First-principles data

| Compound | Space group | Case | Method | Remark | Result | experiment |
|---|---|---|---|---|---|---|
| Li2AuGe | F-43m | neutral Au-on-Li antisite (next to 4 Ge and 4 Li), 32-atom cell, from the pure elements | r²SCAN | - | ΔEf 1.22 eV | - |
| monoclinic TaLaO4 | - | (001)-oriented surface, 3.8-Å-thick slab | LDA | - | mean nearest-neighbor separation 1.949 Å; film thickness (nucleus to nucleus) 3.238 Å; closest atom–atom distance 1.807 Å | - |
| TlPb | - | (11-20) film, about 10 Å thick ({110} on the underlying cubic axes) | LDA | - | length of lattice vector a 5.865 Å; b lattice parameter 5.913 Å; mean nearest-neighbor separation 3.272 Å; thickness excluding van der Waals radii 8.296 Å | - |
| Co2MoB4 | Immm, #71 | (100)-oriented surface, 4.5-Å-thick slab | SevenNet-0 (machine-learned potential) | - | E_surf 2.58 J m-2 | - |
| Al2GaAs3 | Imm2, #44 | neutral v_Al center, 30-atom supercell, referenced to the pure elements | PBE+D3(BJ) | doubtful: it includes the strain energy of another functional's geometry | ΔEf 3.92 eV | - |
| wurtzite CdO | - | - | PBEsol | - | length of lattice vector a 3.638 Å; unit-cell parameter c 5.687 Å; density ρ 6.544 g/cm^3; mean nearest-neighbor separation 2.192 Å; closest atom–atom distance 2.192 Å | CdO (Fm-3m): density = 8.15 g/cm³ (293 K, crystalline) |
| MoP | P-6m2 | (11-20) surface, 6.5 Å film | PBE | - | N(E) within ~0.2 eV of EF 0.783 states/eV per atom | - |
| TiHf2S3Se3 | P3m1, #156 | P_S center (site 2 of 3), doped with 16.7% phosphorus | LDA | - | computed energy of the lowest unoccupied state relative to the highest occupied state 0.000 eV | - |
| ZnMg2O3 | Pmmm, #47 | neutral v_Mg center (site 1 of 3), 48-atom supercell, referenced to the pure elements | PBEsol | - | ΔEf 7.45 eV | - |
| WMo3Se6Te2 | P3m1 | neutral Te vacancy (site 2 of 2), 36-atom cell, from the pure elements | r²SCAN+rVV10 | doubtful: it includes the strain energy of another functional's geometry | ΔEf 1.88 eV | - |
| AlBN2 | Pmc21, #26 | (010)-oriented surface, 5.0-Å-thick slab | HSE06@PBE | - | computed bandgap 3.14 eV | - |
| MgNaAs | P4/nmm, #129 | neutral v_Mg center, 48-atom supercell, referenced to the pure elements | LDA | doubtful: it includes the strain energy of another functional's geometry | ΔEf 3.15 eV | - |
| WTa | Cmmm, #65 | - | r²SCAN | - | V/N 16.9 Å3/atom | - |
| GaCuS2 | Pmn21, #31 | neutral v_S center (next to 1 Cu and 3 Ga), 32-atom supercell, referenced to the pure elements | PET-OMAD-S (machine-learned potential) | - | ΔEf 2.31 eV | - |
| body-centered cubic Ta | - | - | LDA | - | N(E) within ~0.4 eV of EF 1.336 states/eV per atom | - |
| GaAlN2 | Pmn21 | (100) surface, 9.4 Å film | HSE06@PBE | - | electron affinity 3.04 eV | - |